DFT results

Q: What does HSE06 give for Cu2HfTe3 in Imm2?
A: The me* is 0.63 m₀.

Task: estimate the r2SCAN result for BaCr2O4 in I41/amd (same cell size and shape as BaMo2O4).
Answer: ⟨dNN⟩ 2.111 angstrom and mean distance d_avg of the 6 nearest atoms from the Cr site 2.133 angstrom

Task: estimate the SevenNet-0 (machine-learned potential) result for F6IrY in R-3.
Answer: V/N 16 Å3/atom

Task: estimate the HSE06 result for Cu4GeNi2O10Si in Cm (+2.25% [001] uniaxial strain).
Answer: total magnetic moment per atom 0.4 μB per atom

Task: estimate the PBEsol result for Ag2CuAl9 in C2/m (remark: without LO-TO splitting).
Answer: top zone-centre optical mode 322 cm^-1

Task: estimate the PBEsol result for GaAlPAs in Pmm2 (at 3 GPa).
Answer: first-shell Ga bond distance (max.) 2.408 angstrom and volumetric change -3.492 %

Task: estimate the PBEsol result for MgCd3S2Se2 in R3m.
Answer: hole effective mass (harmonic mean over directions) 0.281 m₀, modulus of rigidity (Hill average) 16.28 GPa, Hill Young's modulus EH 44.46 GPa, C11 82.25 GPa and C12 43.89 GPa

Q: What does r2SCAN give for Ag2As2CaLi2 in R-3m?
A: The lattice constant a is 4.445 angstrom, the lattice parameter c is 23.07 angstrom, the ρ_calc is 5.293 g/cm³, the ⟨dNN⟩ is 2.688 angstrom, the shortest Ag–neighbor distance in the first coordination shell is 2.599 angstrom and the first-shell Ag bond distance (max.) is 2.736 angstrom.

Q: What does r2SCAN+D3(BJ) give for NbS7SeW3 in P3m1?
A: The V/N is 19 Å3/atom.

Task: estimate the LDA result for CoCu3 in Cmmm.
Answer: lowest optical phonon frequency at Γ (imaginary shown as negative) 126.6 cm^-1

Task: estimate the HSE06 result for TiNiAl4 in F222.
Answer: ΔHf -0.3 eV/atom

Q: What does r2SCAN give for CdGa3 in Cmmm (-2% [010] uniaxial strain)?
A: The V/N is 19 Å3/atom.